## hexagonal Mg₆PtAu₂ (P6̄2m)
DFT (r2SCAN) results
Pt 5d electron count per atom (filled states): 9.6
occupied Pt 5d band centre relative to EF: -3.49 eV
Au 5d electron count per atom (filled states): 9.8
occupied Au 5d band centre relative to EF: -5.13 eV

## orthorhombic Li₇H₅O (Cmcm)
hybrid DFT (HSE06) results
calculated bandgap: 4.67 eV

## wurtzite-derived beryllium silicon nitride
DFT (r2SCAN) results
shear modulus G: 188 GPa
E: 446 GPa
Poisson's ratio: 0.19
ρ: 3.24 g/cm^3
bulk modulus: 236 GPa
universal anisotropy index (5G_V/GR + KV/KR − 6): 0.09
observed: density 3.24 g/cm³ (298 K, X-ray)

## Ba4Cu3Zn (Pmm2)
DFT (r2SCAN) results
formation energy per atom: -0.03 eV atom⁻¹